Simulation summary

Q: What does r2SCAN+rVV10 give for a substrate-free HfO<sub>2</sub> film 6 cation layers thick, cut parallel to the (-111) plane of the monoclinic P21/c crystal (bare, doped with 2 In for Hf and 1 O vacancy per 44 Å² cell, dopants in the outermost cation layer) (remark: not checked against measurements)?
A: The mean effective coordination number (ECoN) of In is 5.35, the average bond length around indium is 2.173 Å, the average Bader charge on the indium atoms is 1.92 e, the smallest indium–indium spacing is 3.34 Å, the smallest separation between indium and a vacant oxygen site is 2.18 Å and the mean per-bond change in bond vector at large distances from the dopants is 0.01 Å.